First-principles data

bixbyite diindium trioxide, Cd atom occupying an In lattice site, charge +1, spin 1, on the In site with 6 O at a mean 2.19 Å, about C2 symmetry, nucleus: In with 6 O at 2.15 to 2.27 Å, 2.27 Å from the atom with the most spin, mean of 2 alike by hybrid DFT (HSE06) (remark: a lower, rearranged state exists; the isotropic part lacks core polarization) → smallest-magnitude principal component of the indium-115 hyperfine interaction -39.3 MHz, principal ¹¹⁵In hyperfine coupling constant of intermediate magnitude -40.0 MHz, ¹¹⁵In hyperfine A-tensor eigenvalue with the largest absolute value -41.8 MHz